Formula & System & Functional & Remark & Result \\
\hline
aminated m-HfO2(001) (3.8 μ-NH2 nm⁻², 3.8 μ-OH nm⁻²) & F atom (in F2N; bonded to N; F-N 1.39 Å) of reacted NF3 (split into F2N (on N) and F (on Hf)), surface coverage 0.95 nm⁻² & r²SCAN on r²SCAN+rVV10 geometries & the surface is metastable, as it has a lower form; other products may be lower & Bader charge on F in the ground state -0.34 e \\
Ge(100)-(2×1), with one OH and one H on each dimer, and every OH on the same side of the row & F atom (in ClF, which has no bond to the surface; bonded to Cl; accepting an H bond from O) of reacted ClF3 (split into ClF (with no bond to the surface) and 2 × F (on Ge)), coverage 0.78 per nm² & r²SCAN on r²SCAN+rVV10 geometries & other products may be lower; less sure, as electrons probably drifted into a level that the hole pulls down; a charge-transfer final state, so the main line may lie higher & F Bader charge (core-hole state, incl. hole charge) 0.07 e; extra electrons in the adsorbate's Bader volumes with the core hole relative to the ground state (overestimate of charge transfer) 0.65 \\